First-principles data

Compound  System  Functional  Remark  Migration volume (positive if pressure raises the barrier) [Å3]  Rate of change of the diffusion barrier with equibiaxial tensile strain in the (001) plane, lowest value over orientations [meV/%]  Strain derivative of the migration barrier for biaxial strain in the (001) plane (tensile positive), maximum over orientations [meV/%]  Minimum strain derivative of the migration barrier over orientations, uniaxial stress along [110] (tensile strain positive) [meV/%]  max. dE_m/dε over orientations (uniaxial stress ∥ [110], tensile ε > 0) [meV/%]
gallium(III) phosphide (GaP)  diffusion of the S<sub>P</sub>-Vac<sub>P</sub> complex, path: the lowest for long-range travel, charge -2  PBEsol  a rival form or path lies close; not checked against measurements  -1.1  -8  28  -97  116